Calculated properties

[r2SCAN+rVV10] bare monoclinic-phase ZrO2(-111), reaction SiH3(NiPr2) → SiH3* + NiPr2* (dissociative adsorption), slab area 1.33 nm² per cell: d_Si–O (newly formed bond, final state) = 1.64 Å, d_N–Zr (newly formed bond, final state) = 2.47 Å